- ScCu contact to F-terminated diamond (100): r2SCAN meta-GGA interfacial energy -2.61 J m-2